{"compound": "Ba2CaTeO6", "space_group": "Fm-3m", "system": "at a temperature of 300 K", "method": "r²SCAN", "lattice component of thermal conductivity (κl) [W m⁻¹ K⁻¹]": 3.1, "isotopically pure κph [W m⁻¹ K⁻¹]": 3.1, "κ_lat (grain size 100 nm) [W m⁻¹ K⁻¹]": 2.6, "thermal diffusivity of the lattice [mm²/s]": 1.4, "volumetric specific heat at constant volume [MJ/(m³ K)]": 2.24, "heat-capacity-weighted anharmonic linewidth-to-frequency ratio in percent": 3.2}
{"compound": "lithium tetrachlorogallate (LiGaCl4)", "space_group": "P2_1/c", "method": "r²SCAN", "average self-force constant of Li [N/m]": 21, "average self-force constant of Ga [N/m]": 242, "average self-force constant of Cl [N/m]": 88}
{"compound": "HP-LaPtSn", "method": "r²SCAN", "plasma frequency along the a axis [eV]": 1.6, "plasma energy along the c axis [eV]": 2.8}
{"compound": "ordered ZnGe0.5Si0.5P2", "space_group": "I-4", "system": "at a temperature of 300 K", "method": "r²SCAN", "phonon thermal conductivity along the a axis [W m⁻¹ K⁻¹]": 31, "lattice thermal conductivity along [010] [W m⁻¹ K⁻¹]": 31, "κL,c [W m⁻¹ K⁻¹]": 29}